Calculated properties

| Compound | Symmetry | Case | Theory | Remark | Result |
|---|---|---|---|---|---|
| hexagonal AsCNbTa | P63mc | Ti substitutional on Ta, 1-in-8 replacement | HSE06 | - | DOS within ~0.4 eV of E_F 0.263 states/eV per atom |
| trigonal strontium titanium aluminum oxide Sr3Ti2AlO9 | P-3m1 | - | PBEsol+U | - | DOS within ~0.4 eV of E_F 0.368 states/eV per atom |
| hexagonal scandium silicide Sc5Si3 | P63/mcm | Bi substitutional on Sc (8-fold site), doped with 10% bismuth | HSE06 | - | DOS within ~0.4 eV of E_F 0.465 states/eV per atom |
| monoclinic lanthanum yttrium scandium phosphide LaY2ScP4 | P2/m | - | r2SCAN | - | DOS within ~0.4 eV of E_F 0.091 states/eV per atom |
| beta1-AlCu3 | Fm-3m | Li substitutional on Cu (next to 4 Al and 4 Cu), doped with 16.7% lithium | LDA | - | DOS within ~0.4 eV of E_F 0.270 states/eV per atom |
| monoclinic nickel zirconium germanide Ni2Zr2Ge3 | P21/m | - | LDA | - | DOS within ~0.4 eV of E_F 0.496 states/eV per atom |
| cubic LaPo4Y3 | Pm-3m | Se substitutional on Po (next to 2 La and 4 Y), 1-in-16 replacement | PBEsol | - | DOS within ~0.4 eV of E_F 0.673 states/eV per atom |
| WC-type ruthenium monoboride | - | - | r2SCAN+D3(BJ) | - | DOS within ~0.4 eV of E_F 0.279 states/eV per atom |
| hexagonal diplatinum silicide (Pt2Si) | P-62m | Ge substitutional on Si (site 1 of 2), doped with 11.1% germanium | HSE06 | - | DOS within ~0.4 eV of E_F 0.139 states/eV per atom |
| Co2AgSb4 | C2/m | - | r2SCAN | - | DOS within ~0.4 eV of E_F 0.450 states/eV per atom |
| Ca8Sb5Te | I-4 | neutral Sb vacancy (site 1 of 2), 28-atom cell | r2SCAN+SOC | doubtful: the average over energy may be far from the value at the Fermi level itself, and can even change the other way | DOS within ~0.4 eV of E_F 0.104 states/eV per atom |
| Cr2InSe4 | I41/amd | - | PBEsol | - | DOS within ~0.4 eV of E_F 0.374 states/eV per atom; electron spin polarization in an energy window around E_F 22.64 %; maximum local spin moment 3.061 μB |
| orthorhombic platinum boride Pt3B | P2221 | - | HSE03 | - | DOS within ~0.4 eV of E_F 0.368 states/eV per atom |
| InBi | P4/nmm | Si substituting for Bi, 12.5% Si | r2SCAN | doubtful: it relaxed to a cell whose proportions differ from the given one's by over 8% | DOS within ~0.4 eV of E_F 0.397 states/eV per atom |
| tetragonal intermetallic BaCoGa6 | P4/mmm | Cu substitutional on Co, 1-in-4 replacement | PBEsol | - | DOS within ~0.4 eV of E_F 0.436 states/eV per atom |
| Ca2Pt4Al3Si | P-4m2 | neutral Ca-on-Pt antisite (site 1 of 3), 30-atom cell | TM | - | DOS within ~0.4 eV of E_F 0.468 states/eV per atom |
| orthorhombic intermetallic YPdGa2 | Cmcm | Cd substitutional on Ga, 1-in-16 replacement | HSE06 | - | DOS within ~0.4 eV of E_F 0.366 states/eV per atom |
| rhombohedral intermetallic Nb4Rh | R-3m | neutral interstitial C, 35 atoms/cell | vdW-DF-cx | - | DOS within ~0.4 eV of E_F 0.908 states/eV per atom |
| cubic intermetallic Sc2Ir | Fd-3m | - | optB86b-vdW | - | DOS within ~0.4 eV of E_F 0.806 states/eV per atom |
| monoclinic Ge2Pd4Si2Zr3 | C2/m | neutral Zr vacancy defect (6-fold site), 33 atoms/cell | r2SCAN+D3(BJ)-ATM | - | DOS within ~0.4 eV of E_F 0.340 states/eV per atom |
| trigonal intermetallic YNiIn | P31m | - | r2SCAN+SOC | - | DOS within ~0.4 eV of E_F 0.683 states/eV per atom |
| Pt6Pd4Si5 | C2 | Ir substituting for Pt (site 5 of 6), 1 in 12 | BEEF-vdW | - | DOS within ~0.4 eV of E_F 0.384 states/eV per atom |
| tetragonal copper monoxide (CuO) | P42/mmc | - | r2SCAN-L | - | DOS within ~0.4 eV of E_F 0.584 states/eV per atom |
| trigonal intermetallic NiAgCu2In2 | P3m1 | - | LDA | - | DOS within ~0.4 eV of E_F 0.353 states/eV per atom |
| CuF3 | Im-3 | neutral Cu interstitial, 32-atom cell | r2SCAN | - | DOS within ~0.4 eV of E_F 0.438 states/eV per atom |
| trigonal intermetallic Y2ZrRh3 | P-3m1 | Sr substitutional on Y, 1-in-12 replacement | r2SCAN+SOC | - | DOS within ~0.4 eV of E_F 0.549 states/eV per atom |
| tetragonal Ge3Ir4SiY2 | P-4m2 | - | PBEsol | - | DOS within ~0.4 eV of E_F 0.485 states/eV per atom |
| trigonal scandium carbide Sc3C2 | P-3m1 | neutral Sc vacancy defect (3-fold site), 35 atoms/cell | rMS-RPBEl | - | DOS within ~0.4 eV of E_F 0.441 states/eV per atom |
| orthorhombic BaCuOS | Pmmm | - | WC | - | DOS within ~0.4 eV of E_F 0.435 states/eV per atom |
| monoclinic ordered Sn0.5Si3.5C | Cm | neutral Si vacancy defect (site 2 of 7), 30 atoms/cell | r2SCAN | - | DOS within ~0.4 eV of E_F 0.094 states/eV per atom |
| Fe5AgPt3Ni | Pmm2 | - | r2SCAN | - | DOS within ~0.4 eV of E_F 0.582 states/eV per atom; electron spin polarization in an energy window around E_F -53.70 %; maximum local spin moment 3.133 μB |
| tetragonal intermetallic Mo4Al3 | I4/mmm | W substitutional on Mo (next to 6 Al and 8 Mo), 1-in-20 replacement | r2SCAN+rVV10 | - | DOS within ~0.4 eV of E_F 0.489 states/eV per atom |